[harmonic transition-state theory on rev-vdW-DF2] the reaction HfCl3* → HfCl2* + Cl* on Si-terminated HfSi(210) (axes b < c < a) (remark: this method missed its lab check on barriers): log10 of the forward rate coefficient in s⁻¹ at 200 °C = 3.6, log10 of the forward rate coefficient in s⁻¹ at 300 °C = 5.1, log10 of the forward rate coefficient in s⁻¹ at 400 °C = 6.2, log10 of the backward rate constant in site⁻¹ s⁻¹ at 300 °C and unit coverages = 10.0